## Ru2CuO6 (P42/mnm), (100) surface, 9.0 Å film
r2SCAN results
mean nearest-neighbour distance: 1.868 Å
separation of the film's two opposite outermost atomic planes: 9.048 Å
shortest interatomic distance: 1.745 Å

## Na2Li2CaBi2 (R-3m)
r2SCAN results
a: 4.945 Å
lattice parameter c: 26.32 Å

## Sr2ZnGeN (P-1)
r2SCAN results
D(E) averaged from about 0.4 eV below to about 0.4 eV above EF: 0.524 states/eV per atom

## cubic spinel cupric chromite, neutral antisite Cr on the Cu sublattice, simulation box of 28 atoms
r2SCAN results
D(E) averaged from about 0.4 eV below to about 0.4 eV above EF: 0.417 states/eV per atom
spin polarization near the Fermi level: 98.84 %
net μ_spin per cell: 25 μB
highest spin moment of any atom: 2.530 μB

## Zr2Ta2MoC5 (Cm), substitutional P on the C site (next to 6 Ta), 1-in-15 replacement
r2SCAN+SOC results
remark: doubtful: it includes the strain energy of another functional's geometry
substitution energy E_sub: 1.25 eV

## LuBiO4(001) surface (P2/c), 10.8 Å thick
HISS results
computed bandgap: 3.12 eV

## Tl2RuCl2Br4(110) surface (C2/m), 11.3 Å thick
HISS results
net spin moment: 0.22 μ_B/atom

## WV2O6 (P4_2/mnm)
HSE06 results
net spin moment: 0.44 μ_B/atom

## Sr3IrO6 (C2/m)
MACE-MPA-0 (machine-learned potential) results
formation energy from the elements: -2.20 eV atom⁻¹

## SrRu2Ge2 (I4/mmm), (101) surface, 7.9 Å film
OFR2 results
WF: 4.41 eV

## RuIn3, (100)-oriented slab, thickness ~10 Å, Tl replacing the outermost In atoms
r2SCAN results
net spin moment: 0.16 μ_B/atom

## SiC, sheet
HISS results
CBM depth below vacuum: 1.99 eV